AlSi₃Ti₂ [No. 38] | r2SCAN | bulk modulus: 133 GPa
KCuZrS3 [Cmcm] | r2SCAN | bulk modulus: 44 GPa
perovskite LaO₃Rh | PBEsol | bulk modulus: 195 GPa
Cd₇GdSbSe₈Te₇Zn₈ [No. 160] | r²SCAN+rVV10 | bulk modulus: 49 GPa
Ca₂MgSi₃ [No. 58] | PBEsol | bulk modulus: 59 GPa
Ca₁₀Sb₂Te₇ [No. 119] | r²SCAN+rVV10 | bulk modulus: 40 GPa
CoGa4 [R-3m] | r2SCAN | bulk modulus: 78 GPa
AlCrS₃ [No. 36] | r²SCAN+rVV10 | bulk modulus: 47 GPa
3R-NbSe₂ | r²SCAN+rVV10 | bulk modulus: 45 GPa [experiment: NbSe2 (P63/mmc): bulk modulus = 41 GPa]
Al₂PdRh [No. 51] | r2SCAN | bulk modulus: 190 GPa
MnHfO3 [R-3] | r²SCAN+U | bulk modulus: 161 GPa
Al₂HfOs₃PtSrZr [No. 59] | PBEsol | bulk modulus: 109 GPa